| compound | system | method | remark | result |
|---|---|---|---|---|
| 3C-SiC | antimony on the carbon site | HSE06 + a hydrogenic model with r²SCAN's band mass | this method missed its lab check | transition level above valence band (+1/0) 2.19 eV; transition level below conduction band (+1/0) 0.04 eV |
| wurtzite GaN, 180° domain wall, (11$\bar{2}$0) wall plane | armchair IDB, ε$_{11}$ = ε$_{22}$ = -1% (3 = polar axis) | HSE06 on r²SCAN+rVV10 geometries | not checked against measurements | wall energy 383.9 mJ/m²; barrier for the whole wall to move one step 341.7 mJ/m² |
| 3-atom Au cluster on TiN(111) capped by 1 ML O occupying the N sites of the following layer | lowest-energy structure found, unreacted with the surface | r²SCAN+rVV10 | this method missed its lab check; rests on an intact structure that is metastable against reacting with the surface; an idealized termination | binding energy per atom against isolated adatoms (positive if bound) 1.48 eV; energy to detach one atom as an isolated adatom 2.15 eV; energy per atom relative to the bulk metal 1.74 eV; binding energy per atom against free atoms (positive if bound) 2.08 eV |
| Si(111) surface covered with adsorbed hydrogen | reaction SiCl2(g) + H* → SiHCl2* (insertion in a surface bond) at a surface Si atom, lateral cell area of 1.15 nm² | transition-state theory on RPBE//r²SCAN+rVV10 | not checked against measurements | log10 of the rate of crossing the barrier in s⁻¹ (from the gas at 1 Torr, per free site, 400 °C) -4.5; log10 of the rate of crossing the barrier in s⁻¹ (from the gas at 1 Torr, per free site, 600 °C) -3.1; log10 of the rate of crossing the barrier in s⁻¹ (from the gas at 1 Torr, per free site, 800 °C) -2.2; log10 of the rate of crossing the barrier in s⁻¹ (from the gas at 1 Torr, per free site, 1000 °C) -1.5 |